Computed values

formula, space group, theory, atomic volume [Å³ per atom]
Cs2CeCl8, C2/m, r²SCAN+rVV10, 34
C24H24O18Yb2, P-1, r²SCAN+rVV10, 10
Tb2LaNa3S6, C2/m, r2SCAN, 24
Cu4Pt3Ni, Immm, r2SCAN, 13